{"compound": "Ba2Au4Sn2SeS5Te2", "space_group": "P1, triclinic", "system": "constrained to the Ba2Ag4Sn2SeS5Te2 lattice", "method": "vdW-DF", "mean electron effective mass [m_e]": 0.38}
{"compound": "NaCd2AlTe4", "space_group": "I-42m, tetragonal", "method": "LDA", "mean electron effective mass [m_e]": 0.11}
{"compound": "Zn3P2O8", "space_group": "P-1, triclinic", "system": "-2.25% uniaxial strain parallel to [010]", "method": "r²SCAN+D4", "mean electron effective mass [m_e]": 0.43}
{"compound": "hafnium oxide (HfO2)", "space_group": "Pa-3, cubic", "method": "PBEsol", "mean electron effective mass [m_e]": 0.64}
{"compound": "K2Ti4O9", "space_group": "C2/m", "system": "at 8 GPa", "method": "HSE06", "remark": "doubtful", "mean electron effective mass [m_e]": 2.32}
{"compound": "HfMnO4", "space_group": "P21/c", "method": "r2SCAN", "remark": "doubtful", "mean electron effective mass [m_e]": 0.71}
{"compound": "Ag2CuPO4", "space_group": "P1, triclinic", "system": "+1.6% strain along [001], no Poisson relaxation", "method": "LAK", "mean electron effective mass [m_e]": 0.85}
{"compound": "C2H4N4", "space_group": "P21/c", "system": "at 1 GPa", "method": "optB88-vdW", "remark": "doubtful", "mean electron effective mass [m_e]": 1.39}
{"compound": "r-BN", "space_group": "R3m", "system": "at 3 GPa", "method": "BEEF-vdW", "mean electron effective mass [m_e]": 0.52}
{"compound": "BaPbZn2O2S2", "space_group": "P3m1, trigonal", "method": "vdW-DF-cx", "mean electron effective mass [m_e]": 0.27}
{"compound": "In5Ga3S8", "space_group": "P3m1, trigonal", "method": "PBEsol", "mean electron effective mass [m_e]": 0.16}
{"compound": "SrOsF6", "space_group": "R-3m, rhombohedral", "method": "r2SCAN", "remark": "doubtful", "mean electron effective mass [m_e]": 6.64}